cyclo[CH(SiCl₃)CHCHCHCH]* ⟶ (Cp)* + SiCl₃* on CoSi₂(111) with Si termination; rev-vdW-DF2; breaking Si-C bond distance at the TS 2.19 Å; magnitude of the imaginary frequency at the transition state in the rigid-slab approximation 44 cm^-1; net Bader charge of the adsorbate at the transition state -1.21 e; ZPVE correction to the forward barrier height -0.06 eV